Calculated properties

Ba2F2IBr (P2_1/m) (superlattice period 2 + 2) was studied in DFT (PBE), where its mean bond length at the I site for 18-fold coordination equals 3.978 Å and its mean bond length at the Br site for 18-fold coordination equals 3.932 Å.